According to transition-state theory on rev-vdW-DF2//r2SCAN+rVV10, MoCl5 adsorbed on a full inhibitor layer of acetic acid (bound by AcOH + OH* → C2H3O2* + H2O; 6.7 per nm²), less one molecule per cell, on amorphous HfO2 film surface with an areal OH density of 6.7/nm² (at a gas pressure of 10 Pa, in a 1.19 nm² simulation cell) (remark: not checked against measurements; one patch of a glass that a learned potential made; with estimated vibrations) has a base-10 logarithm of the equilibrium fractional coverage of the intact adsorbate at 400 °C, without reactions of -6.4.

At the RPBE//rev-vdW-DF2 level, C6H6* + O* → cyclo[CCHCHCHCHCH]* + OH* on the Ir(111) surface (remark: not checked against measurements) shows an energy of reaction with all species adsorbed separately of 0.80 eV.

At the r2SCAN (VASP) level, interstitial O atom at an intrinsic stacking fault (ISF) on (111) in Al (Fm-3m) (relative to the most stable bulk site) (remark: not checked against measurements) shows a site energy at 0.7 Å from the fault center with 4 Al neighbors of 0.157 eV, a site energy at 1.6 Å from the fault center with 4 Al neighbors of 0.183 eV, a site energy at 2.9 Å from the fault center with 4 Al neighbors of -0.001 eV and a site energy at 4.1 Å from the fault center with 4 Al neighbors of 0.008 eV.

At the LAK on r2SCAN geometries level, an In atom (bonded to 6 O; 3.82 Å from the defect) at interstitial H (charge +1; as a hydroxyl; nearest metals In at 2.5 Å, In at 2.6 Å, In at 2.9 Å, In at 3.1 Å and In at 3.3 Å) in amorphous In2O3 (remark: such values missed their lab check, which had only other elements; a learned potential made the glass; the structure isn't a minimum in HSE06) shows a ¹¹⁵In quadrupolar coupling constant C_Q of -183 MHz.

At the DD-r2SCAN level, Ge on Zr's site in monoclinic ZrO2 (P21/c) (net spin 1 μB at charge +1 and 0 μB at charge 0) (remark: such values missed their lab check) shows a vertical photoluminescence energy for electron capture at charge +1 of 3.68 eV.

At the LDA + Kubo-Greenwood on PBEsol geometries level, randomly distributed S_C substitutional defects in TaC (Fm-3m) (mean over directions with stationary atoms, defect-to-lattice-site ratio 2.9:100, or 6% of the carbon positions) (remark: not checked against measurements) shows a ρ0 of 29.7 micro-ohm cm and a ratio of residual resistivity ρ0 to defect content of 10 μΩ cm per % of sites.

According to ωB97X-D3(BJ), the gas-phase oxidative addition Ru(CO)3 + SiH2Cl2 → RuH(SiHCl2)(CO)3 has a molar reaction entropy ΔrS at T = 298 K and p = 1 bar of -179.0 J/(mol K) and a ΣZPE(products) − ΣZPE(reactants) of 3.0 kJ/mol.

According to r²SCAN, interstitial O in non-crystalline In-Zn oxide of metal ratio In:Zn = 2:1 (charge q = -1, O bound to two In atoms at 2.10 and 2.19 Å and one Zn atom at 2.33 Å) (remark: a learned potential made the glass) has a q_Bader of that O of -0.98 e.

According to PBE0-D3(BJ)//ωB97X-D3(BJ), the gas-phase silylation Ir(C2H4)2Cp + SiH4 → Ir(C2H4)2(SiH3) + CpH (remark: not checked against measurements) has a reaction enthalpy ΔHr (298 K) of 113.8 kJ/mol.

At the PBEsol level, AgAuZn2 (Fm-3m) (r2SCAN-relaxed structure) shows a Sharvin conductance per unit area through the (001) plane of 0.888 ×10¹⁵ S/m², a Sharvin conductance per unit area through the (110) plane of 0.868 ×10¹⁵ S/m² and a Sharvin conductance per unit area through the (111) plane of 0.899 ×10¹⁵ S/m².

At the r2SCAN with half a core hole level, an O atom (neighbours Zn at 1.95 Å (which has 3 O), Zn at 1.98 Å (4 O), In at 2.09 Å (5 O), In at 2.13 Å (6 O); 2.78 Å from the defect) at an O vacancy (charge 0; the missing O was bonded to 2 In and 2 Zn; nearest metals Zn at 1.6 Å, In at 2.0 Å, Zn at 2.2 Å, In at 2.6 Å and Zn at 2.7 Å) in amorphous In-Zn oxide (In:Zn = 1:3) (1 eV broadening, energy scale calibrated to ZnO's measured peak) (remark: such values missed their lab check; a learned potential made the glass; it may ionize in a larger cell) shows an O K-edge absorption threshold (taken at a cross-section of 0.25 Mb) of 531.39 eV, a spectral centroid Ec of the oxygen K-edge absorption in the range 528 to 548 eV of 538.97 eV, a position of the 1st of 2 absorption peaks at the O K edge of 535.5 eV and an O K-edge XAS peak position (peak 2 of 2) of 537.9 eV.

According to HSE06 on r2SCAN geometries, an In atom (bonded to 5 O; 2.97 Å from the defect) at an O vacancy holding two H (charge +2; as one H on metal and a hydroxyl; the missing O was bonded to 3 In; nearest metals In at 2.0 Å, In at 2.2 Å, In at 2.2 Å, Ga at 3.0 Å and Zn at 3.1 Å) in a-In–Ga–Zn–O with cation ratio In:Ga:Zn = 4:2:3 (remark: such values missed their lab check, which had only other elements; a learned potential made the glass) has a ¹¹⁵In quadrupolar coupling constant C_Q of 214 MHz.

At the HSE06 on r2SCAN geometries level, an In atom (bonded to 5 O and 1 H; to 5 O without the defect; 2.27 Å from the defect) at interstitial H (charge -1; as H on metal; nearest metals In at 1.8 Å, Zn at 1.9 Å, In at 2.3 Å, Ga at 2.5 Å and Zn at 3.4 Å) in a-In–Ga–Zn–O with cation ratio In:Ga:Zn = 5:1:3 (remark: such values missed their lab check, which had only other elements; a learned potential made the glass; usually not the lowest form at this charge) shows a ¹¹⁵In quadrupolar coupling constant C_Q of -132 MHz.

At the r2SCAN+rVV10 level, a shorted capacitor of polar (Pca21) Hf0.5Zr0.5O2 (001) between Mo(110) electrodes (8 cation planes thick, ordered alloy, bcc Mo strained to fit the film, abrupt single-domain model, polarization counted from cubic fluorite, polarized from bottom to top, with one O vacancy between cation planes 4 and 5 from the bottom, on a site that is threefold in the bulk, one per 79 Å², neutral cell, planes counted from the interface that the polarization points away from) (remark: not checked against measurements) shows a layer-resolved density of states at EF for cation layer 1 of 0.098 per eV per cation, a layer-resolved density of states at EF for cation layer 2 of 0.0063 per eV per cation, a layer-resolved density of states at EF for cation layer 3 of 0.011 per eV per cation, a layer-resolved density of states at EF for cation layer 4 of 0.10 per eV per cation, a layer-resolved density of states at EF for cation layer 5 of 0.054 per eV per cation and a layer-resolved density of states at EF for cation layer 6 of 0.0043 per eV per cation.

At the HSE06 + Boltzmann transport with a constant mean free path level, La3Pd4Ge4 (Immm) (r2SCAN-optimized geometry with lattice parameters a < b < c) (remark: the same calculation in r2SCAN missed its lab check; so anisotropic that a polycrystal's value can lie far from the mean) shows an ordinary low-field Hall coefficient RH for B ∥ a at 295 K (negative for electrons) of 3.22 ×10⁻¹⁰ m³/C, an ordinary Hall coefficient for B ∥ b and ωcτ ≪ 1 at 295 K (RH < 0 for electrons) of 3.03 ×10⁻¹⁰ m³/C, an ordinary Hall resistivity per unit field ρH/B at 295 K for weak B along c (negative for electron-like conduction) of -0.472 ×10⁻¹⁰ m³/C and an ordinary Hall effect (OHE) coefficient averaged over orientations at 295 K (weak field, negative for electrons) of 1.93 ×10⁻¹⁰ m³/C.

At the B3LYP-D4/C-PCM level, the first transition state in the aqueous cleavage of the Si-N bond of Si(OH)3-NH2 (a cluster model of silicon nitride) by F⁻ (3 further explicit waters, etchant at 1 mol/L, associative path; at this point: Si-F forms) shows an interatomic distance r(Si-N) for the bond to the departing group of 1.731 Å, an imag. freq. (abs. value) of 161 cm⁻¹, a silicon–fluorine separation along the forming bond of 2.242 Å and a ∠(incoming group···central atom–leaving group) of 82 degrees.

At the transition-state theory on rev-vdW-DF2//r2SCAN+rVV10 level, the reaction [C5H7O2]* + MoCp2H2 → H* + [C5H7O2]MoH(C5H5)2* (MoCp2H2 = bis(cyclopentadienyl)dihydridomolybdenum) at a full inhibitor layer of acetylacetone (enol) (bound by Hacac → C5H7O2* + ½ H2; 2.7 per nm²) on W(110) (clean surface) (at a gas pressure of 10 Pa, in a 1.48 nm² simulation cell) (remark: not checked against measurements; from a constrained structure, not a true saddle; the final products' energy is unknown; with estimated vibrations) shows a log10 of the net rate per site in s⁻¹ at 150 °C, for this reaction in the absence of competing ones of -61.9, a log10 of the net rate per site in s⁻¹ at 250 °C, for this reaction in the absence of competing ones of -50.3 and a log10 of the net rate per site in s⁻¹ at 350 °C, for this reaction in the absence of competing ones of -42.4.

At the r2SCAN on HSE06 geometries level, a germanium–nitrogen defect pair (GeSi–NSi) in Si (charge 0, spin 1/2, about C3v symmetry, nucleus: Si with 4 Si at 2.35 Å, 3.77 Å from the atom with the most spin, mean of 3 alike) (remark: sensitive to the k-mesh; the isotropic part lacks core polarization) shows a ²⁹Si a_iso of -30.8 MHz and an axial spin-dipolar term b of the ²⁹Si A-tensor (A∥ = a_iso + 2b) of -3.86 MHz.

At the r2SCAN + harmonic transition-state theory level, regular O atom near the a-HfO2/a-InGa3Zn2O8 interface (0.7 Å into the amorphous InGa3Zn2O8 from interface 1, total charge +1, reaction: O-H → H on another O, sought towards the channel's middle) (remark: one path at one site in one model; only H's modes are counted, with one too many at the saddle; no tunnelling; not checked against measurements) shows a forward H/D kinetic isotope effect at 125 °C of 2.1, a forward H/D kinetic isotope effect at 400 °C of 1.5, a hydrogen-to-deuterium isotope effect on the backward reaction rate at 125 °C of 2.3 and a hydrogen-to-deuterium isotope effect on the backward reaction rate at 400 °C of 1.5.

According to LAK on r2SCAN geometries, an O atom (bonded to 1 In, 1 Ga and 2 Zn; 2.82 Å from the defect) (the higher in coupling of 2 such) at an O vacancy holding one H (charge -1; as H on metal; the missing O was bonded to 1 In, 1 Ga and 2 Zn; nearest metals Ga at 1.2 Å, Ga at 1.7 Å, Ga at 2.8 Å, Zn at 3.0 Å and In at 3.3 Å) in amorphous InGaZnO4 (cooled at 3 K/ps) (remark: such values missed their lab check; a learned potential made the glass; it may ionize in a larger cell; metals trap two of the electrons, and in HSE06 such forms are almost never as stable as charge +1) has an oxygen-17 quadrupolar coupling C_Q of 3.45 MHz.

At the B3LYP-D4/C-PCM level, the intermediate in the aqueous cleavage of the Sn-N bond of Sn(OH)3-NHSn(OH)3 (a cluster model of the oxidised surface of a nitride of Sn) by F⁻ (3 further explicit waters, etchant at 1 mol/L, a path on which the metal first binds the new group; at this point: with the bond whole and a new group other than water on the metal) shows an interatomic distance r(Sn-N) for the bond to the departing group of 2.173 Å, a Sn–F bond distance (new bond) of 2.037 Å and a ∠(new bond, bond to LG) of 91 degrees.

At the LDA level, rutile TiO2 with 2 Al_Ti and 1 V_O per 16-f.u. cell ((001) film, biaxial strain η = +2%, minimum-energy configuration among those sampled, Cm space group, ideal rutile coordinates with a ≤ b, single domain, strain-clamped, at 0 K) (remark: the same calculation in r2SCAN+rVV10 missed its lab check; the rutile cell can't hold a distortion that may lower it; seems to include a switch that may be irreversible; the cell is polar, so this may be a frozen ferroelectric's response; r2SCAN+rVV10 missed a lab check of how strain shifts anatase's soft mode; undoped rutile TiO2 comes out much too soft) shows a P_ind normal to the film (E = 1 MV/cm, softer sense) of 28.89 μC/cm2 and an energy-storage density W at 1 MV/cm normal to the film in the softer sense of 5.59 J/cm³.

According to ωB97M-V//ωB97X-D3(BJ), the gas-phase reaction e + HI → I⁺ + H + 2e (remark: not checked against measurements) has a thermochemical threshold at 0 K of 13.25 eV.

According to ωB97M-V/SMD//B3LYP-D4 with 12 explicit outer waters plus a DLPNO-CCSD(T) correction found without them, the aqueous equilibrium [Pd(NH3)3(H2O)]²⁺ + NH3 ⇌ [Pd(NH3)4]²⁺ + H2O (remark: the same calculation in ωB97M-V/SMD missed its lab check; the method's mean absolute error on like measurements is 2.3 log units; a structure keeps a stray imaginary mode) has a binding constant expressed as log10 K at 25 °C of 7.7.